Calculations on Al$_4$O$_5$ in Cmcm, no. 63 (at 2.5 GPa) with PBEsol yield a unit cell dimension a of 2.990 Å, a unit cell dimension b of 10.12 Å, a cell length c of 12.01 Å, a volumetric mass density of 3.433 g/cm³, a mean nearest-neighbor separation of 1.818 Å and a shortest Al nearest-neighbour distance of 1.758 Å.